compound	case	method	remark	¹¹⁵In quadrupolar coupling constant C_Q [MHz]	asymmetry η_Q of the quadrupole coupling tensor
amorphous InGaZnO4 of low density (4.75 g/cm³)	In atom (bonded to 5 O at 2.04 to 2.21 Å), defect-free, quenched sample 1	DFT (r2SCAN)	such values missed their lab check, which had only other elements; a learned potential made the glass	277	0.42